- Co3Ni in R-3m: r²SCAN states at the Fermi level 0.81 per eV per atom
- SrTi2Sb2O in No. 123: r²SCAN states at the Fermi level 0.10 per eV per atom
- ScSi2 in C2/m: r²SCAN states at the Fermi level 0.25 per eV per atom
- NiPt5Sb in No. 123: r²SCAN states at the Fermi level 0.60 per eV per atom
- Ag3Zn4In in Pmma: r²SCAN states at the Fermi level 0.25 per eV per atom
- CsScCl3 in No. 194: r2SCAN+rVV10 states at the Fermi level 0.34 per eV per atom
- Nb3V4Sn2 in No. 164: r²SCAN states at the Fermi level 0.43 per eV per atom
- Ti4Nb2In2C in No. 139: r²SCAN states at the Fermi level 0.66 per eV per atom